r²SCAN predicts that Sr2Ir4AlSi3 (P-4m2) has an interband ε2 (0.5 eV) of 54, an interband ε2 (0.75 eV) of 46, an interband ε2 (1 eV) of 31, an interband ε2 (1.25 eV) of 27, an interband ε2 (1.5 eV) of 20 and an interband ε2 (2 eV) of 15.

r2SCAN+rVV10 predicts that C$_{16}$H$_{22}$CdN$_4$O$_8$ (P$\bar{1}$) has an electrons per atom (filled shells, N 2p) of 3.4, a band centre from the valence band top (filled shells, N 2p) of -4.10 eV, an electrons per atom (filled shells, H 1s) of 0.6, a band centre from the valence band top (filled shells, H 1s) of -5.94 eV, an electrons per atom (filled shells, Cd 4d) of 10 and a band centre from the valence band top (filled shells, Cd 4d) of -6.02 eV.